In-Ga-O in the amorphous phase (In:Ga at. ratio 1:2), In atom (bonded to 6 O at 2.07 to 2.53 Å), defect-free, quenched sample 4 / r2SCAN with semicore states (remark: such values missed their lab check, which had only other elements; a learned potential made the glass) / ¹¹⁵In NMR quadrupolar coupling parameter C_Q: -182 MHz